Simulation summary

r2SCAN run on cubic Mg2RhSb (Fm-3m, No. 225) finished: density = 6.21 g/cm³, cohesive energy = 3.08 eV/atom, states at Fermi level = 0.356 per eV per atom
r²SCAN+rVV10 run on monoclinic S3Si2Te (C2, No. 5) finished: magnetic moment = 0.00 μB per atom
HSE06+D3 run on trigonal GeInSe (P-3m1, No. 164) finished: volume = 26.2 Å³ per atom
r2SCAN run on Na16Al8Ta5Nb3O40 (P1), (012) surface finished: surface energy = 1.25 J/m²
r2SCAN run on monoclinic Ni3Si2 (P21/m, No. 11) finished: formation energy = -0.48 eV per atom; vs lab value: Ni3Si2 (Cmc21): formation enthalpy = -55.5 kcal/mol (298 K)
r²SCAN+rVV10 run on ZnIn4SnN6 (P21) finished: density = 6.83 g/cm³, energy above competing phases = 7 meV/atom, cohesive energy = 3.85 eV/atom
HSE06 run on monoclinic Li3Lu4Na3O9 (P21/m, No. 11) finished: calculated least direct gap = 4.59 eV, density = 6.62 g/cm³
r2SCAN run on trigonal OsPtRe8 (P-3m1, No. 164) finished: density = 21.30 g/cm³, energy above competing phases = 6 meV/atom, cohesive energy = 7.54 eV/atom, states at Fermi level = 0.54 per eV per atom
Meep, on r²SCAN+U with the gap of HSE06 run on trigonal Ca2O3V (P-3m1, No. 164) finished: wire-grid extinction ratio at 193 nm = 10.3 dB, wire-grid transmittance at 193 nm = 52 %
Boltzmann equation in PET-MAD, on a structure that the potential relaxed and DFT didn't run on HgZnSi2As4 (I-4), temperature: 300, grain: 50 finished: share of the lattice thermal conductivity that is tunnelling between modes at 300 K by the Boltzmann equation in a learned potential = 1.09 %, share of the heat-carrying phonons' scattering that is by four-phonon collisions at 300 K by the Boltzmann equation in a learned potential = 13.0 %, free path beyond which half of the heat is carried at 300 K by the Boltzmann equation in a learned potential = 135.6 nm, lattice thermal conductivity along a at 300 K by the Boltzmann equation in a learned potential = 7.31 W/(m K), lattice thermal conductivity along b at 300 K by the Boltzmann equation in a learned potential = 7.31 W/(m K), lattice thermal conductivity along c at 300 K by the Boltzmann equation in a learned potential = 6.01 W/(m K)
r²SCAN+U run on orthorhombic BiGeMnO5 (Pbam, No. 55) (remark: with spin-orbit coupling) finished: energy above competing phases = 31 meV/atom
r2SCAN run on tetragonal C2GaKN4 (I4/mcm, No. 140) finished: density = 2.56 g/cm³, energy above competing phases = 52 meV/atom, cohesive energy = 5.05 eV/atom
HSE06 run on rhombohedral Ag3Ir5S9 (R-3, No. 148) finished: calculated band gap = 1.81 eV
GW (G0W0@r²SCAN) run on trigonal B2O7Si2 (P321, No. 150) finished: calculated band gap = 9.57 eV
a learned potential, harmonic, on a structure that the potential relaxed and DFT didn't run on trigonal PdRb4 (P-3m1, No. 164) finished: lowest optical phonon at Γ (negative if imaginary) by a learned potential = 5 cm⁻¹, highest phonon at Γ without the LO shift by a learned potential = 152 cm⁻¹, lowest phonon among the waves that double the cell (negative if imaginary) by a learned potential = 3 cm⁻¹, most imaginary phonon (negative, or 0 if there is none) by a learned potential = 0 cm⁻¹, top of the phonon spectrum by a learned potential = 163 cm⁻¹, mean phonon frequency by a learned potential = 53 cm⁻¹
r2SCAN run on BeSnP2 (Pna21) finished: shear modulus = 55 GPa, Young's modulus = 134 GPa